Simulation summary

AuHf2, film with its surfaces parallel to the (001) planes, approximately 12 Å thick, with Mn on the outermost Hf sites | PBEsol | work function: 3.71 eV